compound & symmetry & theory & energy of mixing from SrMg5Te6 and SrMg5Se6 in the C2/m structure [meV/atom] \\
\hline
SrMg5TeSe5 & P1 & HSE06 & 15.67 \\